Simulation summary

Compound	Space group	System	Theory	Remark	Result
cubic BAs	F-43m	Na_i center, charge +1, no free-carrier scattering, 1e20 defects/cm³	HSE06 (partly with r2SCAN force constants) + T-matrix and Boltzmann transport	the same calculation in r2SCAN missed its lab check on dopants that give free carriers	average inverse phonon lifetime due to defects at 1.5 THz 0.13 ns⁻¹; average inverse phonon lifetime due to defects at 2 THz 0.44 ns⁻¹; average inverse phonon lifetime due to defects at 3 THz 2.9 ns⁻¹; average inverse phonon lifetime due to defects at 4 THz 15 ns⁻¹; average inverse phonon lifetime due to defects at 6 THz 83 ns⁻¹; average inverse phonon lifetime due to defects at 8 THz 91 ns⁻¹
wurtzite AlN	P63mc	Sn on Al's site, charge -1, no free-carrier scattering, 1e20 defects/cm³	PBEsol (partly with r2SCAN force constants) + T-matrix and Boltzmann transport	the same calculation in r2SCAN missed its lab check on dopants that give free carriers; the defect's scattering is probably a little low	average inverse phonon lifetime due to defects at 2 THz 120 ns⁻¹; average inverse phonon lifetime due to defects at 3 THz 85 ns⁻¹; average inverse phonon lifetime due to defects at 4 THz 190 ns⁻¹; average inverse phonon lifetime due to defects at 6 THz 120 ns⁻¹; average inverse phonon lifetime due to defects at 8 THz 140 ns⁻¹; average inverse phonon lifetime due to defects at 12 THz 150 ns⁻¹
monoclinic Ga2O3	-	Se_O center, threefold (two octahedral Ga neighbors) O site, neutral, 1e20 defects/cm³	PBEsol (partly with r2SCAN force constants) + T-matrix and Boltzmann transport	the same calculation in r2SCAN missed its lab check; the longest shear waves are probably too slow	average inverse phonon lifetime due to defects at 1 THz 0.24 ns⁻¹
zinc-blende InAs	-	F_i center, charge -1, no free-carrier scattering, 1e20 defects/cm³	r2SCAN + T-matrix and Boltzmann transport	this method missed its lab check on dopants that give free carriers; the defect's scattering is probably a little low; the host's gap nearly or wholly closes in this functional	average inverse phonon lifetime due to defects at 0.5 THz 0.073 ns⁻¹; average inverse phonon lifetime due to defects at 1 THz 2.6 ns⁻¹; average inverse phonon lifetime due to defects at 1.5 THz 48 ns⁻¹; average inverse phonon lifetime due to defects at 2 THz 26 ns⁻¹
monoclinic HfO2	-	oxygen vacancies, threefold O site, charge +2, no free-carrier scattering, 1e20 defects/cm³	HSE06 (partly with r2SCAN force constants) + T-matrix and Boltzmann transport	the same calculation in r2SCAN missed its lab check on dopants that give free carriers; the defect's scattering is probably a little low; the host's anharmonic force constants fit less well than usual; a lower structure may have been missed; this charge state may not be the stable one	average inverse phonon lifetime due to defects at 1.5 THz 4.0 ns⁻¹; average inverse phonon lifetime due to defects at 2 THz 16 ns⁻¹; average inverse phonon lifetime due to defects at 3 THz 64 ns⁻¹; average inverse phonon lifetime due to defects at 4 THz 75 ns⁻¹; average inverse phonon lifetime due to defects at 6 THz 100 ns⁻¹; average inverse phonon lifetime due to defects at 8 THz 130 ns⁻¹
ZnInGaO4	R3m	Be_Ga center, ordered model, charge -1, no free-carrier scattering, 1e20 defects/cm³	r2SCAN + T-matrix and Boltzmann transport	this method missed its lab check on dopants that give free carriers; the defect's scattering is probably a little low; the real, disordered material conducts heat much less well	average inverse phonon lifetime due to defects at 0.5 THz 0.024 ns⁻¹; average inverse phonon lifetime due to defects at 1 THz 0.32 ns⁻¹; average inverse phonon lifetime due to defects at 1.5 THz 1.7 ns⁻¹; average inverse phonon lifetime due to defects at 2 THz 6.0 ns⁻¹; average inverse phonon lifetime due to defects at 3 THz 48 ns⁻¹; average inverse phonon lifetime due to defects at 4 THz 73 ns⁻¹
C	Fd-3m	interstitial Ti, neutral, 1e20 defects/cm³	r2SCAN + T-matrix and Boltzmann transport	this method missed its lab check	average inverse phonon lifetime due to defects at 4 THz 1.3 ns⁻¹; average inverse phonon lifetime due to defects at 6 THz 8.9 ns⁻¹; average inverse phonon lifetime due to defects at 8 THz 66 ns⁻¹; average inverse phonon lifetime due to defects at 12 THz 200 ns⁻¹; average inverse phonon lifetime due to defects at 16 THz 230 ns⁻¹; average inverse phonon lifetime due to defects at 24 THz 230 ns⁻¹
zinc-blende GaP	F-43m	Hf_Ga center, charge +1, no free-carrier scattering, 1e20 defects/cm³	PBEsol (partly with r2SCAN force constants) + T-matrix and Boltzmann transport	the same calculation in r2SCAN missed its lab check on dopants that give free carriers; the defect's scattering is probably a little low; from a small supercell, whose images affect the defect strongly	average inverse phonon lifetime due to defects at 0.5 THz 0.069 ns⁻¹; average inverse phonon lifetime due to defects at 1 THz 1.6 ns⁻¹; average inverse phonon lifetime due to defects at 1.5 THz 26 ns⁻¹; average inverse phonon lifetime due to defects at 2 THz 180 ns⁻¹; average inverse phonon lifetime due to defects at 3 THz 67 ns⁻¹